DFT (LDA) run on GaBAsSb (space group No. 160) finished: E_form = 0.2 eV atom⁻¹